DFT results

optB88-vdW//rev-vdW-DF2 run on the reaction Ru(acac)2(CO)2(g) + 6 (CH3)2NNH2(g) → Ru(s) + 6 CH3NCH2(g) + 6 HCN(g) + 6 CO(g) + 13 H2(g), acac: acetylacetonate (remark: this method missed its lab check, putting depositions too far uphill) finished: electronic reaction energy = 18.62 eV, reaction free energy with each gas at 1 bar (200 °C) = -1.97 eV, reaction free energy with each gas at 1 bar (300 °C) = -5.43 eV, reaction free energy with each gas at 1 bar (400 °C) = -8.92 eV
r2SCAN+rVV10//rev-vdW-DF2 run on MoCl4(g) → Mo(s) + 2 Cl2(g) (remark: this method missed its lab check, putting depositions too far uphill) finished: electronic reaction energy = 4.68 eV, reaction free energy with each gas at 1 bar (200 °C) = 4.20 eV, reaction free energy with each gas at 1 bar (300 °C) = 4.11 eV, reaction free energy with each gas at 1 bar (400 °C) = 4.02 eV
RPBE//rev-vdW-DF2 run on reaction RhCl(PF3)2(g) + 2 O3(g) → Rh(s) + 2 POF3(g) + 1/2 Cl2(g) + 2 O2(g) (remark: this method missed its lab check, putting depositions too far uphill) finished: electronic reaction energy = -7.11 eV, reaction free energy with each gas at 1 bar (200 °C) = -7.91 eV, reaction free energy with each gas at 1 bar (300 °C) = -8.07 eV, reaction free energy with each gas at 1 bar (400 °C) = -8.23 eV
rev-vdW-DF2 run on reaction Ir(CH2CHCHCH2)Cp(g) + 9 HCOOH(g) → Ir(s) + 18 CO(g) + 29/2 H2(g) (remark: this method missed its lab check, putting depositions too far uphill) finished: electronic reaction energy = 20.42 eV, reaction free energy with each gas at 1 bar (200 °C) = 1.77 eV, reaction free energy with each gas at 1 bar (300 °C) = -1.34 eV, reaction free energy with each gas at 1 bar (400 °C) = -4.47 eV